crystal	space group	method	result
PdNiCo	C2/m	r²SCAN	volume 12.2 Å³ per atom
ordered Hf0.5Zr1.5Co	Fmm2	r²SCAN	quadrupole coupling size (Co) 22.6 MHz; highest NQR line (Co) 4.85 MHz
Mg6AgGa2	C2/m	r²SCAN	bulk modulus 50 GPa
AlAuTi2	P4/mmm	r²SCAN	permittivity at 633 nm (ε1) -1.5; permittivity at 633 nm (ε2) 15
CuGa2Se4	I-42m	r²SCAN	reflectance (450 nm) 22 %; reflectance (550 nm) 16 %; reflectance (633 nm) 14 %; reflectance (650 nm) 13 %
Cu2PbTlF8	I-4	r²SCAN	net magnetic moment 0.08 μB per atom
K3NaPd2F9	P-3m1	r²SCAN	volume 15.0 Å³ per atom
BaCuP	Cmcm	HSE	calculated least direct gap 0.58 eV; calculated band gap with spin-orbit coupling 0.38 eV; calculated least direct gap with spin-orbit coupling 0.55 eV
MnNbZr	Imma	r²SCAN	bulk modulus 115 GPa
ordered RbCaAs0.5P0.5	P4mm	r2SCAN+rVV10	energy above hull 1 meV/atom; cohesive energy 3.12 eV/atom; density 2.96 g/cm³
PtNaCsSb2	Cmcm	r2SCAN+rVV10	electron density of states mass 2.0 m_e; effective density of conduction states at 300 K 7.2e+19 per cm³; distance to the next conduction band 0.00 eV; hole mass 0.68 m_e; hole density of states mass 1.7 m_e; effective density of valence states at 300 K 5.7e+19 per cm³
Mn5RbS8	P1	r²SCAN	hole mass (at 4° from a) 0.76 m_e; hole mass (at 5° from b) 4.4 m_e; hole mass (at 4° from the normal to the ab plane) 12 m_e
HfPa3Rb3Se8	R-3m	r2SCAN+rVV10	quadrupole coupling size (Hf) 260 MHz; highest NQR line (Hf) 55.8 MHz
HgAg2Rb3F9	P-3m1	r²SCAN	states at Fermi level with spin-orbit coupling 0.11 per eV per atom
CaFeO2	P-421m	r2SCAN+U	field gradient Vzz (O) 4.59 ×10²¹ V/m²; field gradient's asymmetry (O) 0.71; quadrupole coupling size (O) 2.84 MHz; highest NQR line (O) 0.788 MHz
Ba2ScNpS6	P21/c	r2SCAN+rVV10	distance to the next valence band of its spin 0.00 eV